Calculated properties

| formula | case | theory | remark | result |
|---|---|---|---|---|
| low-cristobalite SiO2(101) with 4.9 single silanol groups per square nanometre | reaction O-SiMe3* + MoO2Cl2 → O-MoO2Cl* + SiMe3Cl (inhibitor's displacement; following O-H* + SiMe3(NMe2) → O-SiMe3* + HNMe2; the grafted Si is bonded to one O of the surface), surface supercell of 1.63 nm² | r2SCAN+rVV10 | - | transition-state Bader charge of the reacting O atom -1.49 e; transition-state Bader charge of the reacting Si atom 2.82 e; transition-state Bader charge of the reacting Mo atom 2.61 e; transition-state Bader charge of the reacting Cl atom -0.65 e |
| amorphous HfO2 with 6.7×10¹⁴ OH/cm² | reaction [C2H3O2]* + HfCp2Cl2 → Cl* + [C2H3O2]Hf(C5H5)2Cl* (HfCp2Cl2 = dichlorobis(cyclopentadienyl)hafnium) at a full inhibitor layer of acetic acid (bound by AcOH + OH* → C2H3O2* + H2O; 6.7 per nm²), supercell area of 1.19 nm² | r2SCAN+rVV10 | an unconfirmed saddle; one patch of a glass that a learned potential made | transition-state Bader charge of the reacting O atom -1.27 e; transition-state Bader charge of the reacting Cl atom -0.68 e |
| amorphous Al2O3 with 7.2 OH per nm² | reaction O-[C4H12NSi]* + Mo(NtBu)2(NMe2)2 → O-Mo(NtBu)2(NMe2)* + [C4H12NSi]NMe2 (Mo(NtBu)2(NMe2)2 = bis(tert-butylimido)bis(dimethylamido)molybdenum) at a full inhibitor layer of bis(dimethylamino)dimethylsilane (bound by SiMe2(NMe2)2 + H* → SiC4H12N* + C2H7N; 1.8 per nm²), 1.11 nm² cell | r2SCAN+rVV10 | an unconfirmed saddle; one patch of a glass that a learned potential made; the slab has a lower form | transition-state Bader charge of the reacting O atom -1.49 e; transition-state Bader charge of the reacting Si atom 3.03 e; transition-state Bader charge of the reacting Mo atom 2.34 e; transition-state Bader charge of the reacting N atom -1.44 e |